| Formula | Method | Remark | Result |
|---|---|---|---|
| (30-31)[1-210] STGB in hcp Hf | DFT (r2SCAN) | this method missed its lab check | grain boundary energy 0.785 J/m²; excess volume per area 0.18 Å |
| Σ9 (114) twin boundary in B20 CoSi | DFT (PBEsol) | not checked against measurements | grain boundary energy 1.492 J/m² |